First-principles data

Calculations on ScPdCu3Ni (space group R3m) with LDA (remark: doubtful: it includes the strain energy of another functional's geometry) yield a formation enthalpy of -0.4 eV atom⁻¹.
Calculations on V8Ga4BC3 (space group R3m) with PBEsol yield a formation enthalpy of -0.5 eV atom⁻¹.
Calculations on SnVTi2 (space group P4/mmm, #123) with PET-OMat-S (machine-learned potential) yield a formation enthalpy of -0.2 eV atom⁻¹.
With r2SCAN, we obtain for HfGe6C7 (space group Imm2, #44) a formation enthalpy of 0.3 eV atom⁻¹.